DFT results

Li2AlF5 (P-3) by r²SCAN → magnetic moment per atom 0.00 μB per atom
Cs3LaF6 (C2/m) by r²SCAN → enthalpy of formation -3.51 eV atom⁻¹
HgPd₂F₆ (R3) by HSE → volume 16.0 A^3/atom
CsCuCl₂ (P3₂21) by HSE → calculated band gap 3.46 eV
Ag₃F₈ (P1̄) by r²SCAN → density 5.10 g/cc, cohesive energy (E_coh) 2.63 eV atom⁻¹
ZnCo₂Ti₃N₃ (P4/mmm) by r²SCAN → magnetic moment per atom 0.00 μB per atom
Ti2VH7 (P-3m1) by GGA-PBEsol → volume 6.1 A^3/atom
CsCoFeO₄ (P312) by r2SCAN+U → volume 18.3 A^3/atom
LiAg₂FeF₆ (Fm3̄m) by r2SCAN+U → density 5.52 g/cc
SBr₄Cl₂ (P1) by r2SCAN+rVV10 → calculated min. direct gap 2.07 eV
picotpaulite (TlFe₂S₃) by GGA-PBE → maximum local moment m_max 2.21 μB, magnetisation μ0M 0.00 T, energetic preference for ferromagnetism over the lowest-lying alternative ordering -169 meV per magnetic atom
LaOSe (Cmce) by G0W0 with spin-orbit coupling → calculated band gap 1.71 eV
IrSi₃As₃ (R3c) by r²SCAN → volume 18.8 A^3/atom
PO2Cl3 (P21) by r2SCAN+D4 → volume 22.5 A^3/atom
Hg3OCl (I213) by r2SCAN+rVV10 → magnetic moment per atom 0.00 μB per atom
Th7Al13 (P-6) by r²SCAN → volume 24.3 A^3/atom
NiF₄ (C2/m) by r²SCAN → enthalpy of formation -1.52 eV atom⁻¹
liebenbergite (Ni₂SiO₄) by r2SCAN+U → enthalpy of formation -2.05 eV atom⁻¹; vs experiment: formation enthalpy = -1405.2 kJ/mol (olivine, 298.15 K)
La₃Ni₄P₄O₂ (I4/mmm) by r²SCAN → volume 16.4 A^3/atom
LuBi(BO₃)₂ (P1̄) by r²SCAN → density 7.05 g/cc, energy relative to competing phases 8 meV/atom, cohesive energy (E_coh) 6.25 eV atom⁻¹
Cs2Co2Sn3O10 (C2/m) by r²SCAN → density 6.64 g/cc, energy relative to competing phases 73 meV/atom, cohesive energy (E_coh) 4.49 eV atom⁻¹
BiCoO3 (I4/m) by r²SCAN → calculated min. direct gap 1.22 eV
CsLi₂Bi (R3̄m) by HSE → calculated band gap 0.74 eV
Dy₂S₃ (R3̄c) by r2SCAN+rVV10 (remark: 4f levels left out) → calculated band gap 2.84 eV; vs experiment: Dy2S3 (γ, Th3P4-defect structure, I-43d): optical gap = 3.0 eV (optical absorption edge)
La₂MgMnO₆ (R3̄) by r2SCAN+U → magnetic moment per atom 0.00 μB per atom
Mg(OH)Cl (P6₃mc) by HSE → calculated min. direct gap 5.83 eV
CsCdAs (P6₃/mmc), element: Cs by PBEsol, harmonic → lowest non-acoustic phonon frequency at Γ using the PBEsol functional (negative values denote imaginary modes) 36 1/cm, highest zone-centre vibrational frequency in PBEsol neglecting LO–TO splitting 188 1/cm, PBEsol-calculated frequency of the lowest-lying cell-doubling phonon (negative for an unstable mode) 21 1/cm, PBEsol minimum phonon frequency ω_min (negative if imaginary, otherwise set to 0) 0 1/cm, maximum phonon frequency (PBEsol) 205 1/cm, centroid of the PBEsol phonon density of states 91 1/cm
RbAuTe2 (P4/mbm) by r²SCAN → magnetic moment per atom 0.00 μB per atom
Na₄SrSI₄ (P4₂/m) by r²SCAN → enthalpy of formation -1.65 eV atom⁻¹
LaVN2 (P4/mmm) by GGA-PBE → volume 13.8 A^3/atom
NbOBr2 (C2) by vdW-DF3-opt2 → enthalpy of formation -1.65 eV atom⁻¹
LiIrS₂ (P3̄m1) by HSE → enthalpy of formation -0.93 eV atom⁻¹